clean W(110), methoxo(methyl)bis(methylcyclopentadienyl)hafnium adsorbed on a full inhibitor layer of bis(dimethylamino)dimethylsilane (bound by SiMe2(NMe2)2 → SiC4H12N* + C2H6N*; 1.3 per nm²), less one molecule per cell,, 1.48 nm² periodic slab model | r2SCAN+rVV10 | shortest distance from the molecule's C to the surface's W 2.28 Å | shortest distance from the molecule's O to the surface's W 2.13 Å | shortest distance from the molecule's Hf to the surface's W 2.85 Å | height of the precursor's Hf above the undisturbed layer's top heavy atom -0.9 Å | net Bader charge of the adsorbed molecule -1.08 e